Simulation summary

Calculations on AlB2-type HfB2 [P6/mmm] (at 2.5 GPa) with DFT-r2SCAN yield an electrical resistivity at 300 K of 5 μΩ cm. In experiments on HfB2 (P6/mmm) at ambient pressure, the resistivity is 10 μΩ cm.